{"formula": "*CH2C(O)O + *O → *CHC(O)O + *OH on Rh(100)", "xc": "RPBE//rev-vdW-DF2", "energy barrier measured from the isolated adsorbed reactants [eV]": 1.31}
{"formula": "Langmuir–Hinshelwood step acac(a) + H2O2(a) → Hacac(a) + OOH(a) over Ni(111)", "case": "Hacac: acetylacetone (enol), acac: acetylacetonate", "xc": "optB88-vdW//rev-vdW-DF2", "remark": "the same calculation in rev-vdW-DF2 missed its lab check; only an estimate, as no saddle converged; a reactant or product has no intact minimum", "energy barrier measured from the isolated adsorbed reactants [eV]": 0.28}